Calculated properties

Formula	Space group	Case	Functional	Remark	Result
CrFe4Rh	F-43m	neutral Rh-on-Cr antisite, 24-atom cell	r²SCAN	-	N(E) within ~0.4 eV of E<sub>F</sub> 0.787 states/eV per atom; spin polarization near the Fermi level 13.08 %; net μ<sub>spin</sub> per cell 60.33 μ_B; maximum spin magnetic moment on a single atom 3.313 μ_B
tetragonal CuIr<sub>2</sub>O<sub>6</sub> (100) surface	P4<sub>2</sub>/mnm, No. 136	8.9 Å film	HISS	-	work function φ 7.63 eV
tetragonal Al<sub>5</sub>NiCo<sub>4</sub> (110) surface	P4/mmm, No. 123	8.0 Å film	MEAM (force field)	-	surface energy σ 1.66 J/m2
Pb5SSe4	I4/m	Ge substituting for Pb (next to 2 S and 4 Se), 1 in 15	GGA-PBEsol	-	calculated largest gap near E<sub>F</sub> 0.358 eV; calculated occupied-unoccupied gap 0.358 eV
tetragonal Pb<sub>2</sub>Lu (101) surface	I4/mmm, No. 139	7.3 Å film	HSE06	-	work function φ 3.47 eV
Ga<sub>3</sub>Zn<sub>6</sub>Sr<sub>2</sub>	-	slab model of the (10-10) surface, about 13 Å thick (on the ordered crystal's own axes), with In for the outermost Ga	GGA-PBEsol	-	N(E) within ~0.2 eV of E<sub>F</sub> 0.400 states/eV per atom
orthorhombic ordered Ge<sub>0.4</sub>Si<sub>0.6</sub>	Imma, No. 74	-	HSE06	-	calculated largest gap near E<sub>F</sub> 1.024 eV; calculated occupied-unoccupied gap 1.024 eV
tetragonal Ni<sub>2</sub>PtRu	P4/mmm, No. 123	-	GGA-PBEsol	without LO-TO splitting	highest-frequency Γ mode without LO–TO splitting 272 cm⁻¹
Bi2O2BrI	-	neutral Bi vacancy (site 1 of 2) in a sheet, 24-atom cell	SOGGA	doubtful	work function φ 7.22 eV
tetragonal CoRuHfSc (110) surface	P4mm, No. 99	6.7 Å film	GGA-PBEsol	-	surface energy σ 2.30 J/m2
rhombohedral ordered AlP<sub>0.2</sub>Sb<sub>0.8</sub>	R3m, No. 160	lead incorporated on the aluminum sublattice (site 1 of 5), 1 in 20	LDA	doubtful: the moment doesn't fit the electron count, so bands are partly filled on this k-mesh	net μ<sub>spin</sub> per cell 0.555 μ_B; maximum spin magnetic moment on a single atom 0.121 μ_B
rhombohedral AlZnAg<sub>2</sub>Sc<sub>4</sub>	R-3m, No. 166	neutral silver-on-aluminum antisite, 32-atom cell, from the pure elements	LDA	doubtful: it includes the strain energy of another functional's geometry	E<sub>form</sub> 0.23 eV